First-principles data

cadmium iron indium oxide CdFeIn4O8 [F-43m, No. 216]
functional: r2SCAN+U
net magnetization: 0.00 μ_B/atom

As2Te3 [Cm, No. 8]
functional: rev-vdW-DF2
net magnetization: 0.00 μ_B/atom

Na2TlBi [Fm-3m]
functional: DFT-r2SCAN
net magnetization: 0.00 μ_B/atom

palladium tin fluoride PdSnF8 [C2/c, No. 15]
functional: DFT-r2SCAN
net magnetization: 0.00 μ_B/atom

europium hafnium oxide Eu2HfO5 [Imm2, No. 44]
functional: DFT-r2SCAN
net magnetization: 1.50 μ_B/atom

strontium iron tantalum oxide Sr2FeTaO6 [P4/mmm, No. 123]
functional: r2SCAN+U
net magnetization: 0.00 μ_B/atom

Ba4Fe5O11 [P1]
functional: r2SCAN+U
net magnetization: 0.00 μ_B/atom

Pr4Be3Si3B6 [Amm2]
functional: DFT-PBE
remark: 4f moments left out
net magnetization: 0.00 μ_B/atom

chromium arsenide CrAs [P63/mmc, No. 194]
functional: DFT-PBE
net magnetization: 0.00 μ_B/atom
measured: CrAs (zincblende, F-43m): saturation moment per atom = 1.5 μB (film, 300 K, epitaxial on GaAs(001), field in plane, SQUID magnetometry)

sodium tin phosphide NaSnP [P63mc, No. 186]
functional: DFT-PBE
net magnetization: 0.00 μ_B/atom

CaICl [C2/m, No. 12]
functional: r2SCAN+rVV10
net magnetization: 0.00 μ_B/atom

lithium tantalum fluoride LiTaF6 [Fm-3m, No. 225]
functional: DFT-HSE06
net magnetization: 0.00 μ_B/atom

cesium sodium gold bromide Cs2NaAuBr6 [I4/mmm, No. 139]
functional: HSEsol
net magnetization: 0.00 μ_B/atom

nickel rhodium fluoride NiRhF7 [C2221, No. 20]
functional: r2SCAN+U
net magnetization: 0.00 μ_B/atom

2H-ZnSe
functional: DFT-r2SCAN
net magnetization: 0.00 μ_B/atom

barium copper sulfide Ba8CuS [P-3m1, No. 164]
functional: DFT-r2SCAN
net magnetization: 0.04 μ_B/atom

calcium palladium boride Ca2Pd3B [R-3m, No. 166]
functional: DFT-r2SCAN
net magnetization: 0.00 μ_B/atom

chalcopyrite MgGeP2
functional: r2SCAN+rVV10
net magnetization: 0.00 μ_B/atom

scandium titanium carbide Sc3Ti2C5 [R-3m, No. 166]
functional: DFT-r2SCAN
net magnetization: 0.00 μ_B/atom

ZnGe2P2 [I41/amd]
functional: DFT-r2SCAN
net magnetization: 0.00 μ_B/atom

ThI2Cl2 [Imma, No. 74]
functional: r2SCAN+rVV10
net magnetization: 0.00 μ_B/atom

rock salt BaS [Fm-3m, No. 225]
functional: DFT-r2SCAN
net magnetization: 0.00 μ_B/atom

calcium zinc hydride Ca2ZnH6 [Fm-3m, No. 225]
functional: DFT-r2SCAN
net magnetization: 0.00 μ_B/atom

RbLi2YF6 [C2/m]
functional: DFT-r2SCAN
net magnetization: 0.00 μ_B/atom